DFT results

With r2SCAN+SOC, we obtain for VInTl2Cl6 (P-1) an orbital contribution to the V magnetic moment with spins oriented along [0.48 0.21 1] of -0.035 Bohr magnetons and an orbital contribution to the V magnetic moment with spins oriented along [−0.29 1 −0.39] of -0.033 Bohr magnetons.
With r2SCAN, we obtain for Al4IrRh2Ni (R-3m) an elastic stiffness constant C44 of 79.7 GPa and an elastic stiffness constant C14 of -30.1 GPa.
Calculations on Sb(0001) on Ru-ended RuSi(111) (caesium chloride structure) with r2SCAN+rVV10 yield a work of adhesion (capped at twice the metal surface energy) of 0.43 J m-2.
With DD-RSH-CAM, we obtain for Ge at the P position (GeP) in PdP2 (C2/c) an acceptor level (0/-) above Ev of 0.02 eV and an acceptor level (0/-) below Ec of 0.84 eV.
With r2SCAN, we obtain for MgSc4C2Se (P-6m2) a Vzz(Se) of 7.34 ×10²¹ V/m².
With r2SCAN+SOC, we obtain for AlLa2N3 (C2/c) an intrinsic carrier density at 900 K of 1.3e+15 per cm³.
Calculations on Sc3LaS6 (P21/m) with HSE06+SOC yield a S_undoped(900 K) of 2 μV K⁻¹.
With r2SCAN, we obtain for AuCuSr3 (C2/m) an Au quadrupolar coupling magnitude of 175 MHz and a highest-frequency Au NQR line of 89.2 MHz.
With r2SCAN, we obtain for InV2 (I4/mmm) (remark: The state that began with all its spins parallel has lost its moments, and lies 19 meV per spin above this order in r2SCAN, which is far less than parallel spins do in the model. So its spins don't follow the model, and none of these values can be relied on) an asymptotic Curie temperature of -800 K.
Calculations on N on Se's site in 1T-SnSe2 (P-3m1) (in the growth that favours it most) with r2SCAN+rVV10 with HSE06 band edges yield a formation energy ΔEf with the Fermi level at the center of the bandgap of 3.38 eV.
With r2SCAN, we obtain for CaZrSi2O7 (C2) a root-mean-square displacement of Ca along one axis at 0 K of 0.052 Å, a root-mean-square displacement of Zr along one axis at 0 K of 0.033 Å, a root-mean-square displacement of Si along one axis at 0 K of 0.040 Å and a root-mean-square displacement of O along one axis at 0 K of 0.057 Å.
Calculations on Rb2Ni(H2P2O7)2·2H2O (P-1) (300 K) with r2SCAN+U yield a four-phonon share of heat-carrying phonon scattering in per cent of 14 and a percent of lattice heat conduction due to interband phonon tunneling of 39.
With r2SCAN+U+rVV10, we obtain for AuCu2Cl6 (C2/c) an Au quadrupolar coupling magnitude of 39.4 MHz and a highest-frequency Au NQR line of 19.9 MHz.
Calculations on Pbcn Mo2C(010) on Pbam Bi2Al4O9(001) with r2SCAN+rVV10 with HSE06 band edges (remark: this method failed a lab check: a barrier's change between two metals on one substrate) yield an n-type Schottky barrier height of 1.19 eV and a p-type Schottky barrier height of 2.62 eV.
With r2SCAN, we obtain for Al2Au3Ag (C2/m) a silver electric field gradient (EFG) asymmetry parameter of 0.18.
Calculations on valence-band holes in ordered Cd0.8Zn0.2S (R3m) with HSE06+SOC yield a highest power factor normalised by the relaxation time at room temperature with a Seebeck coefficient of magnitude no less than 100 microvolts per K of 8.0 ×10¹⁰ W/(m K² s).